| compound | space group | case | method | remark | result | lab value |
|---|---|---|---|---|---|---|
| intermetallic ZrTa (010) | No. 65 | 7.2-Å-thick slab | r²SCAN+D3(BJ)-ATM+SOC | - | vacuum work function 4.25 eV | - |
| GaAlNP (11-20) | No. 156 | 7.0-Å-thick slab | LAK | - | theoretical minimum direct band gap 1.723 eV | - |
| TiNbCu2 | P2/m | (100) surface, 4.8 Å film | r²SCAN | - | vacuum work function 4.04 eV | - |
| tungsten molybdenum silicide W2MoSi6 | No. 21 | (001) facet, 13.3-Å-thick slab | RPBE | doubtful: it includes the strain energy of another functional's geometry | surface energy per unit area 1.82 J/m^2 | - |
| InGa5Al3Sb3As6 | No. 157 | - | r²SCAN | - | hole conductivity effective mass (directional harmonic mean) 0.134 m_0 | - |
| titanium vanadium oxide TiVO4 | No. 65 | (100) facet, 6.5-Å-thick slab | GGA-PBE | - | surface energy per unit area 0.15 J/m^2 | - |
| Cu2ScN2I | No. 119 | - | GGA-PBE | - | volume 14.7 Å3/atom | - |
| TiNbAl6 | C2/m | Ga substituting for Al (next to 8 Al, 1 Nb and 3 Ti), 1 in 18 | TPSS | doubtful: it includes the strain energy of another functional's geometry | substitution energy E_sub -0.02 eV | - |
| FeSi-type CoSi (001) | - | 11.0-Å-thick slab | GGA-PBEsol | - | surface energy per unit area 2.26 J/m^2 | - |
| copper selenide CuSe | No. 129 | - | PBE+D3(BJ) | - | E_form -0.03 eV/atom | CuSe (P63/mmc): formation enthalpy -39.5 kJ/mol (298 K) |
| tantalum niobium oxide TaNbO5 | No. 11 | (010) facet, 3.8-Å-thick slab | r²SCAN+D3(BJ)-ATM | - | conduction band minimum below the vacuum level 3.82 eV | - |
| NbPO5 | P4/nmm | neutral O vacancy (next to 1 P), 28-atom cell, from the pure elements | r²SCAN | - | defect formation energy 4.88 eV | - |
| Sn3SiGe4 | P3m1 | Sb substituting for Si, 1 in 4 | r²SCAN | doubtful | total magnetization of the cell 0.001 μB; largest on-site spin moment 0.000 μB | - |
| GeSe2 | No. 43 | - | revTPSS | doubtful: it includes the strain energy of another functional's geometry | E_form -0.29 eV/atom | GeSe2 (phase not stated): formation enthalpy -90 kJ/mol (298 K) |
| calcium zirconium oxide CaZrO3 | No. 156 | +2% biaxial strain in the (0001) plane, indexed on the ordered cell | DFT-LDA | - | lattice constant a 3.596 angstrom; unit cell dimension c 5.467 angstrom | - |
| corundum-type In2O3 | No. 167 | Zn-for-In substitution (ZnIn), 1 in every 12 substituted | GGA-PBEsol | - | total magnetization of the cell 1 μB; largest on-site spin moment 0.125 μB | - |